Computed values

According to r²SCAN+rVV10, a zero-bias junction of FE Hf₀.₅Zr₀.₅O₂(001) (Pca2_1) with Ti-terminated TiN(111) on both sides (8 cation planes thick, ordered alloy, rock-salt TiN strained to fit the film, abrupt single-domain model, polarization counted from cubic fluorite, with Y in place of all the outermost cations and 1/2 O removed for each outermost cation at its top interface, polarized toward the top interface) (remark: not checked against measurements; the reference film became distorted at an interface) has a change in the top electron barrier on going from the stoichiometric to the off-stoichiometric interface of 0.12 eV.
According to PBEsol on r²SCAN+rVV10 geometries, a zero-bias junction of FE HfO₂(001) (Pca2_1) with Ti-terminated TiN(111) on both sides (8 cation planes thick, rock-salt TiN strained to fit the film, abrupt single-domain model, polarization counted from cubic fluorite, with 1 O removed for each outermost cation at its top interface, polarized away from the top interface) (remark: not checked against measurements) has a change in the top electron barrier on going from the stoichiometric to the off-stoichiometric interface of 0.16 eV.
At the LDA on r²SCAN+rVV10 geometries level, (111)-oriented polar orthorhombic Hf₀.₅Zr₀.₅O₂ (space group Pca2_1) between short-circuited (0001)-oriented ruthenium electrodes (6 cation planes thick, ordered alloy, hcp Ru strained to fit the film, abrupt single-domain model, polarization counted from cubic fluorite, with In in place of all the outermost cations and 1/2 O removed for each outermost cation at its top interface, polarized toward the top interface) (remark: not checked against measurements) shows a change in the top electron barrier on going from the stoichiometric to the off-stoichiometric interface of 0.84 eV.